Calculations on an Al dopant on a Si site next to a F dopant on an O site in zircon (ZrSiO4) (most stable geometry for each charge state) with HSEsol (remark: the supercell may bias an open shell's anisotropy; not checked against measurements) yield a lowest principal value of the defect elastic dipole, q = +1, Fermi energy at the valence-band maximum (expansion positive) of 4.7 eV, an intermediate principal value of the elastic dipole tensor (positive = expansive) for charge state +1, Fermi level at the VBM of 6.0 eV and a largest principal elastic dipole component, q = +1, Fermi level referenced to and set at the VBM (positive sign for lattice dilation) of 12.7 eV.

Calculations on a Zn dopant on an Al site next to an Al monovacancy in α-Al2O3 (most stable geometry for each charge state) with HSE06 hybrid DFT (remark: the spin is unsure; the supercell may bias an open shell's anisotropy; not checked against measurements) yield a lowest principal value of the defect elastic dipole, q = -1, Fermi energy at the valence-band maximum (expansion positive) of 9.4 eV, an intermediate principal value of the elastic dipole tensor (positive = expansive) for charge state -1, Fermi level at the VBM of 17.6 eV and a largest principal elastic dipole component, q = -1, Fermi level referenced to and set at the VBM (positive sign for lattice dilation) of 18.4 eV.

With r2SCAN meta-GGA, we obtain for a Ca dopant on an Al site next to a Hf dopant on an Al site in 2H-AlN (most stable geometry for each charge state) (remark: not checked against measurements) a lowest principal value of the defect elastic dipole, q = -1, Fermi energy at the valence-band maximum (expansion positive) of 16.5 eV, an intermediate principal value of the elastic dipole tensor (positive = expansive) for charge state -1, Fermi level at the VBM of 35.2 eV and a largest principal elastic dipole component, q = -1, Fermi level referenced to and set at the VBM (positive sign for lattice dilation) of 36.4 eV.

Calculations on B on Si's site next to S on O's site in α-quartz SiO2 (space group P3221) (in its lowest form at each charge) with r2SCAN meta-GGA (remark: the supercell may bias an open shell's anisotropy; not checked against measurements) yield a minimum principal component of the elastic dipole tensor for q = 0 (positive = expansive) of -2.6 eV, a second-largest principal component of the elastic dipole tensor for charge state 0 (positive if the defect expands the lattice) of -1.0 eV and a largest principal value of the elastic dipole tensor in charge state 0 (positive for lattice expansion) of 11.7 eV.

Calculations on Nb on Hf's site next to interstitial H in monoclinic HfO2 (space group P21/c) (in its lowest form at each charge) with HSE06 hybrid DFT (remark: not checked against measurements) yield a minimum principal component of the elastic dipole tensor for q = 0 (positive = expansive) of -4.8 eV, a second-largest principal component of the elastic dipole tensor for charge state 0 (positive if the defect expands the lattice) of -1.7 eV and a largest principal value of the elastic dipole tensor in charge state 0 (positive for lattice expansion) of 0.6 eV.

Calculations on Ga on Mg's site next to Sc on Mg's site in MgO (space group Fm-3m) (in its lowest form at each charge) with DD-r²SCAN (remark: not checked against measurements) yield a minimum principal component of the elastic dipole tensor for q = 0 (positive = expansive) of 10.9 eV, a second-largest principal component of the elastic dipole tensor for charge state 0 (positive if the defect expands the lattice) of 16.2 eV and a largest principal value of the elastic dipole tensor in charge state 0 (positive for lattice expansion) of 22.1 eV.

With DD-r²SCAN, we obtain for a Sb dopant on a Sn site next to a Sn monovacancy in tetragonal rutile SnO2 (most stable geometry for each charge state) (remark: not checked against measurements) a lowest principal value of the defect elastic dipole, q = -3, Fermi energy at the valence-band maximum (expansion positive) of 5.2 eV, an intermediate principal value of the elastic dipole tensor (positive = expansive) for charge state -3, Fermi level at the VBM of 7.9 eV and a largest principal elastic dipole component, q = -3, Fermi level referenced to and set at the VBM (positive sign for lattice dilation) of 9.3 eV.

With DD-r²SCAN, we obtain for a Mg dopant on a Si site next to a C monovacancy in 4H-SiC (space group P6_3mc) (most stable geometry for each charge state) (remark: not checked against measurements) a lowest principal value of the defect elastic dipole, q = -1, Fermi energy at the valence-band maximum (expansion positive) of -1.2 eV, an intermediate principal value of the elastic dipole tensor (positive = expansive) for charge state -1, Fermi level at the VBM of 3.2 eV and a largest principal elastic dipole component, q = -1, Fermi level referenced to and set at the VBM (positive sign for lattice dilation) of 17.8 eV.

With r2SCAN meta-GGA, we obtain for La on Hf's site next to N on O's site in HfZrO4 (space group Pc) (an ordered alloy, in its lowest form at each charge) (remark: not checked against measurements) a lowest principal value of the defect elastic dipole, q = +2, Fermi energy at the valence-band maximum (expansion positive) of 16.1 eV, an intermediate principal value of the elastic dipole tensor (positive = expansive) for charge state +2, Fermi level at the VBM of 22.9 eV and a largest principal elastic dipole component, q = +2, Fermi level referenced to and set at the VBM (positive sign for lattice dilation) of 31.4 eV.

With HSE06 hybrid DFT, we obtain for a Te monovacancy in cubic CdTe (most stable geometry for each charge state) (remark: not checked against measurements) a minimum principal component of the elastic dipole tensor for q = 0 (positive = expansive) of -9.0 eV, a second-largest principal component of the elastic dipole tensor for charge state 0 (positive if the defect expands the lattice) of -3.8 eV and a largest principal value of the elastic dipole tensor in charge state 0 (positive for lattice expansion) of -2.6 eV.

Calculations on a Be dopant on a Ga site next to a Zr dopant on a Ga site in monoclinic Ga2O3 (most stable geometry for each charge state) with DD-r²SCAN (remark: the supercell may bias an open shell's anisotropy; not checked against measurements) yield a lowest principal value of the defect elastic dipole, q = +1, Fermi energy at the valence-band maximum (expansion positive) of 1.4 eV, an intermediate principal value of the elastic dipole tensor (positive = expansive) for charge state +1, Fermi level at the VBM of 2.1 eV and a largest principal elastic dipole component, q = +1, Fermi level referenced to and set at the VBM (positive sign for lattice dilation) of 5.9 eV.

Calculations on a substitutional Bi dopant next to a substitutional N dopant in diamond cubic Si (space group Fd-3m) (most stable geometry for each charge state) with DD-r²SCAN yield a minimum principal component of the elastic dipole tensor for q = 0 (positive = expansive) of -12.3 eV, a second-largest principal component of the elastic dipole tensor for charge state 0 (positive if the defect expands the lattice) of -12.3 eV and a largest principal value of the elastic dipole tensor in charge state 0 (positive for lattice expansion) of 9.0 eV.